* TiGe$_{2}$ (titanium germanide) (space group P6$_{2}$22, No. 180), (22-43)-oriented surface: r2SCAN E$_{surf}$ 1.44 J/m²